First-principles data

As measured, InAs (F-43m) has a density of 5.67 g/cm³ (cubic, 298 K) and a cohesive energy of 3.1 eV per atom (298 K). We ran r²SCAN on InAs and found that its ρ is 5.53 g/cm3, its E_hull (compound itself excluded from the hull) is -309 meV per atom and its cohesion energy is 3.02 eV/atom. Experimentally, HBO2 (P21/c) has a density of 2.044 g/cm³ (β (monoclinic)). When monoclinic metaboric acid (HBO2) is calculated with r²SCAN+rVV10, the ρ is 2.17 g/cm3, the E_hull (compound itself excluded from the hull) is -9 meV per atom and the cohesion energy is 5.62 eV/atom. When Ti2Si in #189 is calculated with r²SCAN, the ρ is 4.38 g/cm3, the cohesion energy is 5.39 eV/atom and the density of states at the Fermi level is 0.469 per eV per atom. We ran r²SCAN on MgZr3Zn4 in #139 and found that its ρ is 6.50 g/cm3, its E_hull (compound itself excluded from the hull) is 10 meV per atom, its cohesion energy is 3.37 eV/atom and its density of states at the Fermi level is 0.34 per eV per atom. When scheelite-type KTcO4 in #88 is calculated with r²SCAN, the ρ is 3.31 g/cm3, the E_hull (compound itself excluded from the hull) is -157 meV per atom and the cohesion energy is 4.93 eV/atom. We ran r²SCAN on Na2H(BH4) in R3m and found that its ρ is 1.20 g/cm3, its E_hull (compound itself excluded from the hull) is 51 meV per atom and its cohesion energy is 2.81 eV/atom. We ran r²SCAN on Ti3Ir3Al2 in #160 and found that its ρ is 11.03 g/cm3, its E_hull (compound itself excluded from the hull) is 19 meV per atom and its cohesion energy is 6.29 eV/atom. When K2HgSnSe4 (tetragonal) is measured, the density is 5.237 g/cm³ (203 K, X-ray density). We ran r²SCAN on K2HgSnSe4 in #121 and found that its ρ is 5.10 g/cm3, its E_hull (compound itself excluded from the hull) is -12 meV per atom and its cohesion energy is 2.81 eV/atom. When Sc2GeS in #166 is calculated with r²SCAN, the ρ is 4.15 g/cm3, the E_hull (compound itself excluded from the hull) is 24 meV per atom, the cohesion energy is 5.24 eV/atom and the density of states at the Fermi level is 0.20 per eV per atom. When LiCu3Si in #63 is calculated with r²SCAN, the ρ is 6.50 g/cm3, the E_hull (compound itself excluded from the hull) is 32 meV per atom, the cohesion energy is 3.74 eV/atom and the density of states at the Fermi level is 0.23 per eV per atom. We ran r²SCAN on Al4SnO7 in #31 and found that its ρ is 3.46 g/cm3 and its cohesion energy is 6.01 eV/atom. We ran r²SCAN on Mn2TiO6 in #162 and found that its ρ is 4.96 g/cm3, its E_hull (compound itself excluded from the hull) is 30 meV per atom and its cohesion energy is 5.55 eV/atom. We ran r²SCAN+rVV10 on delafossite AgGaO2 in #166 and found that its ρ is 7.35 g/cm3, its E_hull (compound itself excluded from the hull) is -67 meV per atom and its cohesion energy is 4.44 eV/atom. We ran r²SCAN on PaCF in #12 and found that its ρ is 10.19 g/cm3 and its cohesion energy is 6.96 eV/atom. We ran r²SCAN on Sr2AlSbO6 in #225 and found that its ρ is 5.94 g/cm3, its E_hull (compound itself excluded from the hull) is -28 meV per atom and its cohesion energy is 5.46 eV/atom. We ran r²SCAN on ZrTiC in R3m and found that its ρ is 5.51 g/cm3, its E_hull (compound itself excluded from the hull) is 60 meV per atom, its cohesion energy is 6.68 eV/atom and its density of states at the Fermi level is 0.59 per eV per atom.